Computed values

With r²SCAN, we obtain for a tellurium atom occupying a selenium lattice site (Te_Se) (site 1 of 4) in Zn3SSe2 (space group Cm) (site fraction 1/12) an a of 14.68 Å, a lattice constant b of 3.952 Å, a c-axis length of 9.436 Å, an average nearest-neighbor distance at the 4-coordinate dopant site of 2.579 Å and a relative change in volume per atom of 1.390 %. Calculations on Pd2Se3 (space group Pbcn) with r²SCAN yield an a of 9.062 Å, a lattice constant b of 6.553 Å, a c-axis length of 6.648 Å, a density ρ of 7.567 g/cm3, a mean nearest-neighbor separation of 2.530 Å and a shortest interatomic distance d_min of 2.519 Å. With r²SCAN, we obtain for Hf2Ta4C5 (space group C2/m) an a of 5.996 Å, a lattice constant b of 3.460 Å and a c-axis length of 14.22 Å. With r²SCAN, we obtain for an oxygen atom occupying a nitrogen lattice site (O_N) (next to 3 Nb and 3 V) in Hf2NbVN4 (space group P3m1) (site fraction 1/16) an a of 3.016 Å, a c-axis length of 10.80 Å, an average nearest-neighbor distance at the 6-coordinate dopant site of 2.237 Å and a relative change in volume per atom of 0.323 %. Calculations on a tellurium atom occupying a sulfur lattice site (Te_S) in La8P3NS3 (space group R-3m) (site fraction 1/6) with r²SCAN yield an a of 8.466 Å, a c-axis length of 20.45 Å, an average nearest-neighbor distance at the 6-coordinate dopant site of 3.139 Å and a relative change in volume per atom of 2.406 %. Calculations on Rh2Pd (space group I4/mmm) with r²SCAN yield an a of 2.714 Å and a c-axis length of 11.51 Å. With r2SCAN+D3(BJ), we obtain for InAlS3 (space group Cmc2_1) an a of 3.760 Å, a lattice constant b of 19.25 Å, a c-axis length of 6.133 Å, a density ρ of 3.562 g/cm3, a mean nearest-neighbor separation of 2.309 Å and a ⟨dNN⟩ for S of 2.264 Å. Calculations on Ni substituting for Fe in hcp Fe (space group P63/mmc) (1 in 36) with r²SCAN yield an a of 2.522 Å, a c-axis length of 4.381 Å and a relative change in volume per atom of 22.38 %.